First-principles data

Q: What does ωB97M-V//r2SCAN+rVV10 give for hydridodimethylaluminium adsorbed on a full inhibitor layer of (dimethylamino)trimethylsilane (bound by SiMe3(NMe2) + H* → SiC3H9* + C2H7N; 2.8 per nm²), less one molecule per cell, on a-SiO2 (4.1 OH/nm²) (1.45 nm² cell) (remark: not checked against measurements; one patch of a glass that a learned potential made; the slab has a lower form)?
A: The molecular ΔE_ads (negative for binding) is -0.98 eV.

Q: What does HSE06-D3(BJ)//r2SCAN+rVV10 give for the reaction Ge-H* + HfCl4 → Ge-HfCl3* + HCl on H/Ge(100)-(2×1) at one H per dimer atom (1.28 nm² cell) (remark: not checked against measurements)?
A: The energy of the adsorbed products relative to the separated reactants is 0.44 eV, the reaction energy from the separated reactants to the separated products is 0.86 eV and the desorption energy E_des of the gas-phase product is 0.42 eV.

Q: What does transition-state theory on HSE06-D3(BJ)//r2SCAN+rVV10 give for H2 adsorbed on a full inhibitor layer of butylphosphonic acid (bound by BuPO3H2 + OH* → PC4H10O3* + H2O; 3.4 per nm²) on amorphous MoO3 slab with a surface OH density of 4.1 per nm², modeling the native oxide on molybdenum (1.46 nm² cell, gas at 10 Pa) (remark: r2SCAN+rVV10 missed its lab check on layers' densities and losses; one patch of a glass that a learned potential made; the reference surface relaxed to a lower form)?
A: The base-10 logarithm of the equilibrium fractional coverage of the intact adsorbate at 250 °C, without reactions is -7.5.

Q: What does r2SCAN+rVV10 give for the reaction C5H15N2Si* → CH3* + C4H12N2Si* at a full inhibitor layer of tris(dimethylamino)(methyl)silane (bound by SiMe(NMe2)3 → SiC5H15N2* + C2H6N*; 1.3 per nm²) on bare molybdenum(110) (1.54 nm² cell) (remark: this method missed its lab check on layers' densities and losses; the products may lie far above their lowest places)?
A: The reaction energy to the adsorbed products is 0.32 eV.

Task: estimate the r2SCAN+rVV10 result for the reaction MoCl5 → MoCl4* + Cl* at a full inhibitor layer of aniline (bound by aniline → C6H6N* + ½ H2; 3.5 per nm²), less one molecule per cell, on W(110) surface covered by half a monolayer of oxygen on triply coordinated sites in a (2×1) pattern (1.70 nm² cell) (remark: not checked against measurements; an unconfirmed saddle).
Answer: transition-state energy relative to the separated reactants -2.22 eV and surface reaction barrier starting from the adsorbed state 0.26 eV

Q: What does transition-state theory on optB88-vdW//r2SCAN+rVV10 give for the reaction MoO2(acac)2 → MoO2(acac)* + acac* (opening one of the surface's Si-Si bonds; MoO2(acac)2 = bis(acetylacetonato)dioxomolybdenum) on H/Si(100)-(2×1) at one H per dimer atom (2.36 nm² cell, gas at 10 Pa) (remark: r2SCAN+rVV10 missed its lab check on sticking probabilities; a higher saddle may lie on the way; an unconfirmed saddle; with estimated vibrations)?
A: The log10 of the first-order rate constant for reaction of the adsorbed species, in s⁻¹, at 250 °C is -4.0.

Task: estimate the transition-state theory on rev-vdW-DF2//r2SCAN+rVV10 result for the reaction C6H6O3P* + H* → C6H6 + HO3P* at a full inhibitor layer of phenylphosphonic acid (bound by PhPO3H2 + OH* → PC6H5O3* + H* + H2O; 3.3 per nm²) on a-HfO2 (6.7 OH/nm²) (1.19 nm² cell) (remark: r2SCAN+rVV10 missed its lab check on layers' densities and losses; one patch of a glass that a learned potential made; other bonds change too).
Answer: log10(k_rev/s⁻¹) at 250 °C 8.0, Ea for desorption of the gaseous product (Arrhenius, 250 °C) 0.34 eV and log10 of the desorption rate constant of the gaseous product in s⁻¹ at 250 °C 12.3

Q: What does r2SCAN+rVV10 give for the reaction Ru(EtCp)* + H2 → RuH(EtCp)* + H* (with that H on an atom that held the fragment) on amorphous TiO2 at 4.1 OH·nm⁻² bearing the O-Ru(EtCp)* species left when Ru(EtCp)(NC4H4) reacts with O-H* and loses its pyrrolyl ligand as pyrrole (1.46 nm² cell) (remark: one patch of a glass that a learned potential made; the path runs on past a lower product)?
A: The r(H–O) for the bond formed, product structure is 0.97 Å and the r(Ru–H) for the bond formed, product structure is 1.67 Å.

Q: What does transition-state theory on ωB97M-V//r2SCAN+rVV10 give for bis(acetylacetonato)dioxomolybdenum adsorbed on a full inhibitor layer of (dimethylamino)trimethylsilane (bound by SiMe3(NMe2) + H* → SiC3H9* + C2H7N; 2.7 per nm²), less one molecule per cell, on a-Al2O3 (7.2 OH/nm²) (1.11 nm² cell, gas at 10 Pa) (remark: not checked against measurements; crowded by its periodic images; one patch of a glass that a learned potential made; the slab has a lower form; with estimated vibrations)?
A: The base-10 logarithm of the equilibrium fractional coverage of the intact adsorbate at 250 °C, without reactions is -1.5.

Q: What does transition-state theory on optB88-vdW//r2SCAN+rVV10 give for MoCl5 adsorbed on a full inhibitor layer of 3-hexyne (bound by hexyne → C6H10*; 0.6 per nm²) on disordered RuO2 layer on Ru(0001), with 3.8 OH per nm² (a model of ruthenium's native oxide) (1.57 nm² cell, gas at 10 Pa) (remark: not checked against measurements; its electronic state is in doubt; one patch of a glass that a learned potential made; with estimated vibrations)?
A: The base-10 logarithm of the equilibrium fractional coverage of the intact adsorbate at 400 °C, without reactions is -0.8.

Q: What does transition-state theory on optB88-vdW//r2SCAN+rVV10 (no better than guessing on published processes) give for the initial uptake of bis(N,N'-diisopropylacetamidinato)cobalt with no inhibitor on bare Cu(111) as against amorphous SiO2 with 4.1 × 10¹⁴ OH/cm² (precursor at 10 Pa) (remark: r2SCAN+rVV10 missed its lab check on sticking probabilities; first steps on ideal surfaces, not a film's selectivity; one patch of a glass that a learned potential made; the slab has a lower form; this approach missed its lab check on selectivity; uptake on Cu(111) may be too high; uptake on SiO2 is rough)?
A: The base-10 logarithm of the uptake rate on Cu(111) relative to SiO2 at 150 °C is 0.0, the base-10 logarithm of the uptake rate on Cu(111) relative to SiO2 at 250 °C is 0.6 and the base-10 logarithm of the uptake rate on Cu(111) relative to SiO2 at 350 °C is 1.3.

Task: estimate the ωB97M-V//r2SCAN+rVV10 result for the reaction O-H* + HfCp(NMe2)3 → O-Hf(NMe2)3* + CpH (HfCp(NMe2)3 = (cyclopentadienyl)tris(dimethylamido)hafnium) on hydroxylated hexagonal La2O3(0001), with 10.0 OH per nm² (1.20 nm² cell) (remark: not checked against measurements; other bonds change too; the slab has a lower form; the surface has many forms, and lower ones may exist).
Answer: energy of the adsorbed products relative to the separated reactants -1.19 eV, reaction energy from the separated reactants to the separated products -0.77 eV and desorption energy E_des of the gas-phase product 0.42 eV

Task: estimate the transition-state theory on rev-vdW-DF2//r2SCAN+rVV10 result for the reaction Ru(EtCp)2 → C14H17Ru* + H* (by C-H scission; Ru(EtCp)2 = bis(ethylcyclopentadienyl)ruthenium) at a full inhibitor layer of (dimethylamino)dimethyl(octyl)silane (bound by SiMe2(nOct)(NMe2) → SiC12H28N* + ½ H2; 1.3 per nm²) on bare copper(111) (1.48 nm² cell, gas at 10 Pa) (remark: not checked against measurements; an unconfirmed saddle; the inhibitors move aside, over an unknown barrier; with estimated vibrations).
Answer: Arrhenius activation energy referenced to the adsorbed state at 250 °C 1.68 eV, log10 of the first-order rate constant for reaction of the adsorbed species, in s⁻¹, at 250 °C -2.3, log10(k_rev/s⁻¹) at 250 °C 4.5 and log10 of the reactive sticking probability at 250 °C -15.1

Q: What does RPBE//r2SCAN+rVV10 give for the reaction MoO2(acac)2 → MoO2(acac)* + acac* (MoO2(acac)2 = bis(acetylacetonato)dioxomolybdenum) on bare ruthenium(0001) (1.57 nm² cell) (remark: r2SCAN+rVV10 missed its lab check on barriers; a higher saddle may lie on the way; an unconfirmed saddle)?
A: The transition-state energy relative to the separated reactants is 0.68 eV.

Task: estimate the RPBE//r2SCAN+rVV10 result for H2O adsorbed on a full inhibitor layer of butanal (bound by butanal → C4H7O* + ½ H2; 5.4 per nm²) on bare platinum(111) (1.67 nm² cell) (remark: r2SCAN+rVV10 missed its lab check on layers' densities and losses).
Answer: molecular ΔE_ads (negative for binding) 0.54 eV

Q: What does transition-state theory on ωB97M-V//r2SCAN+rVV10 give for the reaction Si-H* + HfCp(NMe2)3 → Si-Hf(C5H5)(NMe2)2* + HNMe2 (HfCp(NMe2)3 = (cyclopentadienyl)tris(dimethylamido)hafnium) on (0001) face of 4H-SiC with a single hydrogen atom on every outermost silicon (0.98 nm² cell, gas at 10 Pa) (remark: r2SCAN+rVV10 missed its lab check on sticking probabilities; from a constrained structure, not a true saddle; on the hexagonally stacked one of this polytype's two terraces; with estimated vibrations)?
A: The log10 of net reaction events per site per second at 150 °C, disregarding competing reactions is -17.8, the log10 of net reaction events per site per second at 250 °C, disregarding competing reactions is -15.2, the log10 of net reaction events per site per second at 350 °C, disregarding competing reactions is -13.5 and the log10 of net reaction events per site per second at 450 °C, disregarding competing reactions is -12.1.

Q: What does rev-vdW-DF2//r2SCAN+rVV10 give for the reaction C2H5O* + H2O → EtOH + OH* at a full inhibitor layer of ethanol (bound by EtOH + OH* → C2H5O* + H2O; 4.5 per nm²) on hydroxylated m-ZrO2(-111) surface (4.5 bridging OH/nm²) (1.33 nm² cell) (remark: r2SCAN+rVV10 missed its lab check on layers' densities and losses; a lower path may exist)?
A: The surface reaction barrier starting from the adsorbed state is 0.83 eV and the transition-state energy relative to the separated reactants is -0.27 eV.

Q: What does RPBE//r2SCAN+rVV10 give for the reaction Ru(tmm)(CO)3 → Ru(tmm)(CO)2* + CO* (with further changes of bonds; Ru(tmm)(CO)3 = tricarbonyl(trimethylenemethane)ruthenium) on bare CoSi2(111), ending in a Si-Co-Si trilayer (1.10 nm² cell) (remark: r2SCAN+rVV10 missed its lab check on barriers; a higher saddle may lie on the way; a lower path may exist; a lower, reacted state exists; includes a rearrangement of the surface; the adsorbed molecule has a nearly broken bond)?
A: The surface reaction barrier starting from the adsorbed state is 0.82 eV.

Task: estimate the transition-state theory on r2SCAN+rVV10 result for the reaction C4H11O3Si* + H2O → Si(nBu)(OH)3 + OH* at a full inhibitor layer of butyltrihydroxysilane (bound by Si(nBu)(OH)3 + NH2* → SiC4H11O3* + NH3; 3.4 per nm²) on non-crystalline Si3N4 with 4.3 surface NH2 and 4.3 surface NH per square nanometer (1.16 nm² cell, gas at 10 Pa) (remark: this method missed its lab check on layers' densities and losses; its edge-sharing tetrahedra may be unusually reactive; one patch of a glass that a learned potential made; the slab has a lower form).
Answer: log10 of net reaction events per site per second at 150 °C, disregarding competing reactions -15.0, log10 of net reaction events per site per second at 250 °C, disregarding competing reactions -12.2, log10 of net reaction events per site per second at 350 °C, disregarding competing reactions -10.3 and log10 of net reaction events per site per second at 450 °C, disregarding competing reactions -8.9

Task: estimate the transition-state theory on rev-vdW-DF2//r2SCAN+rVV10 result for the reaction MoCl5 → MoCl4* + Cl* at a full inhibitor layer of butanethiol (bound by BuSH + OH* → C4H9S* + H2O; 5.7 per nm²) on wurtzite CoO(0001) with 5.7 bridging OH per nm² (a model of cobalt's native oxide) (1.40 nm² cell, gas at 10 Pa) (remark: not checked against measurements; a higher saddle may lie on the way; a surface atom is drawn up, over an unknown barrier; from a constrained structure, not a true saddle; its electronic state is in doubt; other bonds change too; the inhibitors move aside, over an unknown barrier; the product can fall back, so it assumes a further step that takes 1 s; the top is only an upper limit; the top may be a constrained point on the way into the layer; this method nearly closes the oxide's gap; with estimated vibrations).
Answer: log10 of net reaction events per site per second at 250 °C, disregarding competing reactions -15.6 and log10 of net reaction events per site per second at 550 °C, disregarding competing reactions -11.3

Task: estimate the transition-state theory on r2SCAN+rVV10 result for RuO4 adsorbed on a full inhibitor layer of methanethiol (bound by MeSH → CH3S* + ½ H2; 6.2 per nm²) on TiN(100) (clean surface) (1.78 nm² cell, gas at 10 Pa) (remark: not checked against measurements; with estimated vibrations).
Answer: base-10 logarithm of the equilibrium fractional coverage of the intact adsorbate at 250 °C, without reactions 0.0

Task: estimate the r2SCAN+rVV10 result for the reaction Si-H* + PH2(tBu) → Si-PH(tBu)* + H2 (PH2(tBu) = (tert-butyl)phosphine) on Si0.5Ge0.5(100)-(2×1):H (1 H per dimer atom) (1.22 nm² cell) (remark: one random arrangement of the alloy).
Answer: H-H separation at the saddle point (bond formed in the reaction) 1.28 Å, dTS(P–Si) of the bond formed in the reaction 2.30 Å, dTS(Si–H) of the bond cleaved in the reaction 1.86 Å, dTS(P–H) of the bond cleaved in the reaction 1.52 Å and lower bound on the magnitude of the imaginary vibrational frequency at the transition state 1236 cm^-1

Q: What does RPBE//r2SCAN+rVV10 give for the reaction RuCp2 → C10H9Ru* + H* (by C-H scission; RuCp2 = bis(cyclopentadienyl)ruthenium) on bare TiC(100) (1.21 nm² cell) (remark: r2SCAN+rVV10 missed its lab check on barriers)?
A: The surface reaction barrier starting from the adsorbed state is 1.34 eV and the transition-state energy relative to the separated reactants is 1.62 eV.

Q: What does transition-state theory on rev-vdW-DF2//r2SCAN+rVV10 give for the reaction Ru(Et-chd)* + H2 → RuH(Et-chd·H)* on amorphous Ta2O5 with 4.7 OH per nm², carrying the product of Ru(PhEt)(Et-chd) → RuC8H12* + C8H10* (and then C8H10 leaves to the gas) (1.27 nm² cell, gas at 10 Pa) (remark: not checked against measurements; a barrierless path may exist; a lower path may exist; includes a rearrangement of the surface; one patch of a glass that a learned potential made; the precursor's own reaction is doubtful; the slab has a lower form; with estimated vibrations)?
A: The log10 of the first-order rate constant for reaction of the adsorbed species, in s⁻¹, at 250 °C is 5.8.